Simulation summary

corundum (alumina), F–Zn defect pair (F<sub>O</sub>–Zn<sub>Al</sub>), charge +1, spin 1/2, about C1 symmetry, nucleus: O with 3 Al at 1.91 to 2.00 Å, with the most spin | HSE06 | a<sub>iso</sub>(¹⁷O): -49.1 MHz | ¹⁷O anisotropic HFCC A<sub>aniso</sub> (A∥ = A<sub>iso</sub> + 2A_aniso): -111 MHz | eQV_zz/h at the ¹⁷O nucleus: -11.8 MHz | asymmetry parameter η: 0.19 | atomic spin population (Voronoi partitioning): 0.703 electrons | s-orbital spin population in the atom's PAW sphere: 0.011 electrons
Al(CH<sub>3</sub>)<sub>3</sub> adsorbed on N(CH<sub>3</sub>)<sub>2</sub>-precovered Mo(110) with 4.5 N(CH<sub>3</sub>)<sub>2</sub> per nm², 1.12 nm² cell | r2SCAN+rVV10//rev-vdW-DF2 (remark: a rough estimate, and no saddle) | energy required to push the molecule through the adsorbed layer, relative to the gas: 0.51 eV
gallium arsenide, Si–Te defect pair (Si<sub>As</sub>–Te<sub>As</sub>), charge 0, Cs symmetry, local vibrational mode: the highest of 3 | r2SCAN | kinetic energy distribution (KED) fraction for the Si atom in the defect: 0.79 | kinetic energy fraction of the mode localized on a Ga neighbor at 2.35 Å from the defect Si: 0.11 | kinetic energy fraction of the mode localized on the larger contributor of the 2 Ga neighbors at 2.37 Å from the defect Si: 0.04 | squared amplitude of the normalised mass-weighted eigenvector on a Ga atom 2.37 Å from the defect Si, smaller of 2 such values: 0.04 | angle between ⟨100⟩ and the displacement of the defect Si atom: 14 °
amorphous indium-gallium oxide (2:1 In:Ga), O atom (of a hydroxyl; neighbours Ga at 1.92 Å (which has 4 O), Ga at 2.17 Å (5 O), In at 2.37 Å (6 O); H at 0.994 Å; 0.99 Å from the defect) at interstitial H (charge +1; as a hydroxyl; nearest metals Ga at 2.2 Å, Ga at 2.5 Å, In at 2.7 Å, In at 2.8 Å and Ga at 2.8 Å), 1 eV broadening, energy scale calibrated to ZnO's measured peak | r2SCAN with a full core hole (remark: such values missed their lab check; a learned potential made the glass) | rising-edge energy at 0.25 Mb in the O K-edge absorption spectrum: 533.97 eV | centre of gravity of the oxygen K-edge X-ray absorption spectrum over 528–548 eV: 539.49 eV | location of the 1st of 2 maxima in the O K-edge absorption cross-section: 537.2 eV | absorption peak position E<sub>peak</sub> at the O K edge (peak 2 of 2): 539.4 eV